DFT results

| Crystal | Case | Method | Shortest Ru(adsorbate)–Ru(surface) bond length [Å] | r_max(Ru–C), adsorbate-internal bonds [Å] | r_max(C–O), adsorbate-internal bonds [Å] |
|---|---|---|---|---|---|
| Ru(CO)2 adsorbed on Ru(0001) precovered with 9.8 O per nm² | 1.02 nm² cell | rev-vdW-DF2 | 2.70 | 1.85 | 1.16 |